First-principles data

near-interface Si dangling bond with three O back-bonds at SiO$_{2}$/Si(001), 3.1 Å into the amorphous SiO2 from interface 1, total charge 0, reaction: Si• + NH3 → Si-NH2 + H
functional: HSE06 + transition-state theory with a kT/h prefactor
remark: one path at one site in one model; the bonds that change differ from those named; the products have a lower arrangement; not checked against measurements
log10 of the backward rate constant in s⁻¹, including ZPE correction, at 125 °C: 8.5
log10 of the backward rate constant in s⁻¹, including ZPE correction, at 400 °C: 10.5